{"compound": "adsorbate-free Si(001)-(2x1)", "system": "band of the As-H stretch of AsH2 bonded to Si (the higher in wavenumber of 2 such; one mode per cell) at the reacting site after the step AsH3(g) → AsH2* + H* (at the two atoms of one dimer (bare Si and bare C)), cell area 2.4 nm²", "method": "r2SCAN+rVV10", "remark": "the product may have lower forms", "ω_harm [cm^-1]": 2167, "fundamental frequency in the Morse oscillator model [cm^-1]": 2090, "harmonic band position after H → D exchange [cm^-1]": 1543}